Simulation summary

monoclinic MnBa2B2O6 [C2/m] | hybrid DFT (HSE06) (remark: not the ground state) | V/N: 13.1 A^3/atom